Computed values

According to r²SCAN, rhombohedral Al7CuSc4 (space group R-3m) has a density ρ of 3.41 g/cm^3, a decomposition energy ΔEd (compound minus competing phases) of -1 meV per atom, a cohesive energy of the solid of 4.29 eV/atom and a N(EF) of 0.64 per eV per atom.
According to r²SCAN, tetragonal Nb5K2O8 (space group P4/mmm) has a density ρ of 5.41 g/cm^3, a decomposition energy ΔEd (compound minus competing phases) of 65 meV per atom, a cohesive energy of the solid of 6.16 eV/atom and a N(EF) of 0.26 per eV per atom.
According to r²SCAN, Rb2CaHgF6 (space group P-3m1) has a density ρ of 4.63 g/cm^3, a decomposition energy ΔEd (compound minus competing phases) of 39 meV per atom and a cohesive energy of the solid of 3.84 eV/atom.
According to r²SCAN+rVV10, tetragonal Sn5In2Ru8Ta3K2 (space group P-4m2) has a density ρ of 8.29 g/cm^3, a decomposition energy ΔEd (compound minus competing phases) of 61 meV per atom, a cohesive energy of the solid of 5.45 eV/atom and a N(EF) of 0.34 per eV per atom.
According to r²SCAN, orthorhombic Rh3ErSi2 (space group Imma) has a density ρ of 9.47 g/cm^3, a decomposition energy ΔEd (compound minus competing phases) of -33 meV per atom and a N(EF) of 0.15 per eV per atom.
At the r²SCAN+rVV10 level, hexagonal La3KTe4 (space group P63/mmc) shows a density ρ of 5.57 g/cm^3, a decomposition energy ΔEd (compound minus competing phases) of 11 meV per atom, a cohesive energy of the solid of 4.74 eV/atom and a N(EF) of 0.45 per eV per atom.
At the r²SCAN+rVV10 level, Y2O2Te (space group I4/mmm) shows a density ρ of 5.91 g/cm^3, a decomposition energy ΔEd (compound minus competing phases) of -128 meV per atom and a cohesive energy of the solid of 6.68 eV/atom.
According to r²SCAN, orthorhombic Al4CoRa (space group Pmma) has a density ρ of 5.07 g/cm^3, a decomposition energy ΔEd (compound minus competing phases) of 83 meV per atom, a cohesive energy of the solid of 3.70 eV/atom and a N(EF) of 0.45 per eV per atom.
At the r²SCAN level, cubic Sn2Pd6B (space group Fm-3m) shows a density ρ of 10.65 g/cm^3, a decomposition energy ΔEd (compound minus competing phases) of 33 meV per atom, a cohesive energy of the solid of 4.56 eV/atom and a N(EF) of 0.44 per eV per atom.
At the GGA-PBEsol level, cubic Zr3ScN4 (space group Pm-3m) shows a density ρ of 6.69 g/cm^3, a decomposition energy ΔEd (compound minus competing phases) of 0 meV per atom and a N(EF) of 0.28 per eV per atom.
At the r²SCAN level, rhombohedral CuPt2Rh (space group R-3m) shows a density ρ of 16.41 g/cm^3, a decomposition energy ΔEd (compound minus competing phases) of 34 meV per atom, a cohesive energy of the solid of 5.26 eV/atom and a N(EF) of 1.19 per eV per atom.
According to r²SCAN+rVV10, trigonal GaInSeS2 (space group P-3m1) has a density ρ of 4.62 g/cm^3, a decomposition energy ΔEd (compound minus competing phases) of 18 meV per atom and a cohesive energy of the solid of 3.64 eV/atom.